Calculated properties

HSE06@PBE run on 4H-silicon carbide, initially P63mc finished: computed E_gap = 3.17 eV; vs lab value: band gap = 3.26 eV (4H, below 5 K)
PBE run on rutile titanium dioxide, [100] axis strained uniaxially by +1% finished: computed E_gap = 1.90 eV; vs lab value: unstrained TiO2 (rutile, P42/mnm): band gap = 3.02 eV (direct)